{"compound": "Ni2O(SO4)", "space_group": "I41/amd", "method": "r2SCAN+U", "total magnetic moment per atom [μ_B/atom]": 0.00}
{"compound": "CsRb3Se2", "space_group": "P-4m2", "method": "r2SCAN", "total magnetic moment per atom [μ_B/atom]": 0.00}
{"compound": "KAuCl2", "space_group": "I4/mcm, no. 140", "method": "r2SCAN", "total magnetic moment per atom [μ_B/atom]": 0.00}
{"compound": "CsCa4Bi3", "space_group": "P4/mmm, no. 123", "method": "r2SCAN+rVV10", "total magnetic moment per atom [μ_B/atom]": 0.00}
{"compound": "CsAg3S2", "space_group": "C2/m, no. 12", "method": "r2SCAN+rVV10", "total magnetic moment per atom [μ_B/atom]": 0.00}
{"compound": "Li2MnAgP2", "space_group": "P42/mcm, no. 132", "method": "r2SCAN", "total magnetic moment per atom [μ_B/atom]": 0.00}
{"compound": "PdF2", "space_group": "I41/amd, no. 141", "method": "HSE06", "total magnetic moment per atom [μ_B/atom]": 0.00}
{"compound": "MoCrP2", "space_group": "P63/mmc, no. 194", "method": "r2SCAN", "total magnetic moment per atom [μ_B/atom]": 0.00}
{"compound": "TaW2ReOs4B2", "space_group": "P4/mbm, no. 127", "method": "PBE", "total magnetic moment per atom [μ_B/atom]": 0.00}
{"compound": "K2CuBeCl6", "space_group": "P21/m, no. 11", "method": "r2SCAN+rVV10", "total magnetic moment per atom [μ_B/atom]": 0.00}
{"compound": "Cs2CrCl6", "space_group": "I4/mmm, no. 139", "method": "r2SCAN+U+rVV10", "remark": "the magnetic order is undecided", "total magnetic moment per atom [μ_B/atom]": 0.00}
{"compound": "Ag4GeO4", "space_group": "P42/nmc, no. 137", "method": "r2SCAN", "total magnetic moment per atom [μ_B/atom]": 0.00}
{"compound": "Li4GeO4", "space_group": "Cmcm, no. 63", "method": "r2SCAN+rVV10", "total magnetic moment per atom [μ_B/atom]": 0.00}
{"compound": "PdTeI", "space_group": "P42/mmc", "method": "r2SCAN", "total magnetic moment per atom [μ_B/atom]": 0.00}
{"compound": "BaRh2Sb2", "space_group": "P4/nmm, no. 129", "method": "r2SCAN+rVV10", "total magnetic moment per atom [μ_B/atom]": 0.07}
{"compound": "SrCrHO2", "space_group": "P4/mmm, no. 123", "method": "PBE", "total magnetic moment per atom [μ_B/atom]": 0.00}
{"compound": "NbRu2Zn", "space_group": "P4/mmm, no. 123", "method": "r2SCAN", "total magnetic moment per atom [μ_B/atom]": 0.00}
{"compound": "LaIrPbH2", "space_group": "P63/mmc", "method": "r2SCAN", "total magnetic moment per atom [μ_B/atom]": 0.00}
{"compound": "Zn2Mo3O8", "space_group": "R-3m, no. 166", "method": "r2SCAN+U", "total magnetic moment per atom [μ_B/atom]": 0.00}
{"compound": "LiYbAs", "space_group": "P4/nmm, no. 129", "method": "r2SCAN", "total magnetic moment per atom [μ_B/atom]": 0.00}
{"compound": "wurtzite LaN", "space_group": "P63mc", "method": "r2SCAN", "total magnetic moment per atom [μ_B/atom]": 0.00}
{"compound": "BaHgGeSe4", "space_group": "I-4, no. 82", "method": "PBE", "total magnetic moment per atom [μ_B/atom]": 0.00}
{"compound": "EuInBS4", "space_group": "Cc, no. 9", "method": "r2SCAN+rVV10", "total magnetic moment per atom [μ_B/atom]": 1.00}
{"compound": "Cs2Te5", "space_group": "Cmcm, no. 63", "method": "r2SCAN+rVV10", "total magnetic moment per atom [μ_B/atom]": 0.00}
{"compound": "LiHS", "space_group": "P4122", "method": "r2SCAN", "total magnetic moment per atom [μ_B/atom]": 0.00}
{"compound": "NaLuSi2O6", "space_group": "C2/c, no. 15", "method": "PBE", "total magnetic moment per atom [μ_B/atom]": 0.00}
{"compound": "BaSr3Co4O12", "space_group": "Pmm2", "method": "r2SCAN+U", "total magnetic moment per atom [μ_B/atom]": 0.00}
{"compound": "ScGa2", "space_group": "Imma, no. 74", "method": "r2SCAN", "total magnetic moment per atom [μ_B/atom]": 0.00}
{"compound": "Eu2Rh5B4", "space_group": "Fmmm, no. 69", "method": "r2SCAN", "total magnetic moment per atom [μ_B/atom]": 1.21}
{"compound": "EuSnF7", "space_group": "P21, no. 4", "method": "r2SCAN", "total magnetic moment per atom [μ_B/atom]": 0.67}
{"compound": "Sr2Ag3Si5", "space_group": "P-4m2, no. 115", "method": "PBE", "total magnetic moment per atom [μ_B/atom]": 0.00}
{"compound": "RbKO", "space_group": "P4/nmm, no. 129", "method": "r2SCAN+rVV10", "total magnetic moment per atom [μ_B/atom]": 0.00}